First-principles data

1. C10H22Cl4N2Pd (P21/c, No. 14): r²SCAN+rVV10 E above hull 67 meV atom⁻¹, cohesive energy Ec 4.11 eV/atom, theoretical density 1.84 g/cm3